Task: estimate the HSE06+D3 result for monoclinic ScBr$_{2}$I (C2/m).
Answer: shortest I–X distance (X in the first shell) 2.878 Å and maximum first-shell bond length around iodine 2.878 Å

Q: What does HSE06+D3 give for monoclinic KSbI$_{4}$ (C2/m)?
A: The shortest I–X distance (X in the first shell) is 2.995 Å and the maximum first-shell bond length around iodine is 3.061 Å.